Computed values

When interstitial O in wurtzite aluminium nitride (total magnetic moment 1 μB for q = +1 and 0 μB for q = 0) is calculated with HISS (remark: the same atoms are lower as another defect; such barriers missed their lab check, and real ones can be far lower), the classical barrier for hole capture at charge state 0 (configuration-coordinate diagram) is 0.00 eV and the Marcus barrier for hole capture in charge state 0 is 0.00 eV. We ran r2SCAN on the vacancy-Hf pair (V_N–Hf_Si) in β-trisilicon tetranitride (at the N site with 3 Si neighbors (average distance 1.73 Å), spin moment 0 μB in the -1 charge state and 1 μB in the -2 charge state, with the -2 charge state in a metastable structure) (remark: such barriers missed their lab check, and real ones can be far lower) and found that its classical activation energy for electron capture at charge -1, from the CC diagram is 0.00 eV and its electron capture barrier from Marcus theory (initial charge state -1) is 0.00 eV. When N at a substitutional site in carbon (C) (Fd-3m, #227) (total magnetic moment 1 μB for q = 0 and 0 μB for q = -1) is calculated with DD-r2SCAN (remark: from an extrapolated curve; such barriers missed their lab check, and real ones can be far lower), the classical activation energy for electron capture at charge 0, from the CC diagram is 0.18 eV. We ran DD-r2SCAN on interstitial Ta in hexagonal gallium mononitride (total magnetic moment 0 μB for q = +5 and 1 μB for q = +4) (remark: the same atoms are lower as another defect; an unsure charge correction; from an extrapolated curve; such barriers missed their lab check, and real ones can be far lower) and found that its classical activation energy for electron capture at charge +5, from the CC diagram is 1.36 eV. We ran DD-r2SCAN on a Nb atom occupying a Ga lattice site in monoclinic gallia (Ga site type: 6 × O at mean 2.00 Å, spin polarization 0 μB at q = +2 and 1 μB at q = +1) (remark: the host also self-traps holes; such barriers missed their lab check, and real ones can be far lower) and found that its classical barrier for hole capture at charge state +1 (configuration-coordinate diagram) is 1.64 eV and its Marcus barrier for hole capture in charge state +1 is 1.33 eV. We ran HSE06 on the vacancy-P pair (V_Si–P_Si) in low quartz (silicon(IV) oxide) (spin magnetic moments of 1 and 0 μB in charge states -2 and -3, respectively, metastable in charge state -3) (remark: one charge is never the lowest (negative U); an unsure charge correction; one vibration describes it poorly; such barriers missed their lab check, and real ones can be far lower) and found that its classical activation energy for electron capture at charge -2, from the CC diagram is 0.02 eV and its electron capture barrier from Marcus theory (initial charge state -2) is 0.08 eV. When the vacancy-Sc pair (V_O–Sc_Hf) in monoclinic hafnium dioxide (P21/c, #14) (at the O site with 3 Hf neighbors (average distance 2.08 Å), spin moment 0 μB in the +1 charge state and 1 μB in the 0 charge state, with the 0 charge state in a metastable structure) is calculated with DD-r2SCAN (remark: such barriers missed their lab check, and real ones can be far lower), the classical activation energy for electron capture at charge +1, from the CC diagram is 0.14 eV and the electron capture barrier from Marcus theory (initial charge state +1) is 0.11 eV. When the vacancy-N pair (V_Zn–N_O) in indium gallium zinc oxide (InGaZnO4) (P2/m, #10) (ordered cation arrangement, at the O site with 2 Ga and 2 Zn nearest neighbours, mean distance 1.99 Å, net magnetization 1 μB in charge state +2 and 2 μB in charge state +1, metastable structure in charge state +2) is calculated with r2SCAN (remark: the same atoms are lower as another defect; such barriers missed their lab check, and real ones can be far lower), the classical activation energy for electron capture at charge +2, from the CC diagram is 0.00 eV and the classical barrier for hole capture at charge state +1 (configuration-coordinate diagram) is 0.15 eV. When an Ag atom occupying an In lattice site in cubic indium sesquioxide (at the In site with 6 O neighbors (average distance 2.19 Å), spin moment 1 μB in the +1 charge state and 0 μB in the 0 charge state, with the +1 charge state in a metastable structure) is calculated with HISS (remark: such barriers missed their lab check, and real ones can be far lower), the classical activation energy for electron capture at charge +1, from the CC diagram is 0.48 eV and the electron capture barrier from Marcus theory (initial charge state +1) is 0.61 eV. We ran r2SCAN on the Te-Bi pair (Te_Si–Bi_Si) in elemental silicon-I (total magnetic moment 0 μB for q = +3 and 1 μB for q = +2) (remark: one charge is never the lowest (negative U); the pair isn't bound at some charges; one charge would lose its carrier to a band; such barriers missed their lab check, and real ones can be far lower) and found that its classical barrier for hole capture at charge state +2 (configuration-coordinate diagram) is 0.10 eV and its Marcus barrier for hole capture in charge state +2 is 0.10 eV. When interstitial N in monoclinic zirconium oxide (total magnetic moment 1 μB for q = -2 and 0 μB for q = -3) is calculated with HSE06 (remark: one charge is never the lowest (negative U); the carrier changes its orbital on the way; the host also self-traps holes; from an extrapolated curve; such barriers missed their lab check, and real ones can be far lower), the classical barrier for hole capture at charge state -3 (configuration-coordinate diagram) is 0.25 eV. We ran r2SCAN on the Mg-B pair (Mg_Si–B_Si) in 4H-carborundum (P63mc, #186) (on two quasi-cubic Si lattice sites, total spin moment 2 μB in the +1 charge state and 3 μB in the 0 charge state) (remark: the spin is unsure; a lower electronic state was found; one charge would lose its carrier to a band; such barriers missed their lab check, and real ones can be far lower) and found that its classical barrier for hole capture at charge state 0 (configuration-coordinate diagram) is 0.11 eV. When the vacancy-La pair (V_O–La_Zr) in ordered Hf0.5Zr0.5O2 (Pc, #7) (on the O sublattice with 1 Hf and 2 Zr neighbours, average bond length 2.11 Å, total magnetization 0 μB for q = -1 and 1 μB for q = -2) is calculated with HISS (remark: one charge is never the lowest (negative U); such barriers missed their lab check, and real ones can be far lower), the classical activation energy for electron capture at charge -1, from the CC diagram is 0.04 eV and the electron capture barrier from Marcus theory (initial charge state -1) is 0.04 eV. We ran HISS on Au on Ga's site in zinc-blende GaAs (F-43m) (net spin 1 μB at charge -1 and 0 μB at charge -2) (remark: from an extrapolated curve; such barriers missed their lab check, and real ones can be far lower) and found that its classical barrier for hole capture at charge state -2 (configuration-coordinate diagram) is 1.00 eV. When a Re atom occupying a Ti lattice site in rutile titanium(IV) oxide (P42/mnm, #136) (total magnetic moment 3 μB for q = 0 and 4 μB for q = -1) is calculated with HSE06 (remark: the spin is unsure; depends on the cell's size; from an extrapolated curve; such barriers missed their lab check, and real ones can be far lower), the classical activation energy for electron capture at charge 0, from the CC diagram is 0.08 eV and the electron capture barrier from Marcus theory (initial charge state 0) is 0.08 eV. We ran DD-r2SCAN on the H-F pair (H_i–F_O) in wurtzite zinc monoxide (total magnetic moment 1 μB for q = +1 and 0 μB for q = 0) (remark: one charge is never the lowest (negative U); the pair isn't bound at some charges; one vibration describes it poorly; such barriers missed their lab check, and real ones can be far lower) and found that its classical activation energy for electron capture at charge +1, from the CC diagram is 0.05 eV, its electron capture barrier from Marcus theory (initial charge state +1) is 0.03 eV and its Marcus barrier for hole capture in charge state 0 is 0.01 eV.